B4N3P (Cm), C substituting for N (site 2 of 3), 1 in every 15 substituted
functional: DFT-PBE
electronic density of states near the Fermi level (within about 0.4 eV): 0.088 states/eV per atom

PbBrI (R3m), 2D sheet, 3-layer-thick film
functional: HSE06@PBE
calculated smallest direct gap: 3.090 eV

ordered In0.5Ga0.5Bi (P-4m2), (001) slab, 9.6 Å thick
functional: DFT-PBEsol
remark: doubtful
electronic density of states near the Fermi level (within about 0.2 eV): 0.322 states/eV per atom

Ti3V2Si3 (P6_3/mcm), Cr substituting for vanadium, 1 in every 8 substituted
functional: DFT-PBEsol
electronic density of states near the Fermi level (within about 0.4 eV): 0.692 states/eV per atom

KRbSn2O3 (R-3m), neutral Sn vacancy defect, 28-site supercell
functional: DFT (r2SCAN)
remark: doubtful: the moment doesn't fit the electron count, so bands are partly filled on this k-mesh
calculated largest eigenvalue gap in the neighborhood of the Fermi level: 2.110 eV
calculated energy gap between occupied and unoccupied states: 0.000 eV

InGa2P3 (P6_3mc), neutral In vacancy defect, 36-atom supercell, referenced to the pure elements
functional: r2SCAN+D3(BJ)
remark: doubtful: it includes the strain energy of another functional's geometry
ΔEf: 4.1 eV

MoAs (molybdenum monoarsenide) (P6_3/mmc), W substituting for Mo (site 2 of 2), 1 in every 16 substituted
functional: r2SCAN+SOC
remark: doubtful: it includes the strain energy of another functional's geometry
substitution energy: 0.9 eV

ordered In0.5Ga0.5P0.5Sb0.5 (P3m1)
functional: PET-MAD-S 1.6 (machine-learned potential)
volume per atom: 27 Å³/atom

Zr3Cu4Pb2 (P-62m)
functional: optB88-vdW
electronic density of states near the Fermi level (within about 0.4 eV): 0.468 states/eV per atom

Sc3InGa2N6 (P3m1)
functional: DFT-PBEsol
elastic stiffness coefficient c33: 188.4 GPa
elastic stiffness coefficient c44: 61.16 GPa
max. Γ phonon freq. (computed cell): 675.4 cm-1
enthalpy of mixing ΔH_mix from the P3m1 end members ScInN2 and ScGaN2: 20.23 meV atom⁻¹

BeCo2Si (Fm-3m), (110) slab, 7.5 Å thick
functional: DFT (LDA)
electronic density of states near the Fermi level (within about 0.2 eV): 0.663 states/eV per atom

BaAg2As2 (I4/mmm), (100) slab, 9.0 Å thick
functional: DFT-PBE
electronic density of states near the Fermi level (within about 0.2 eV): 0.219 states/eV per atom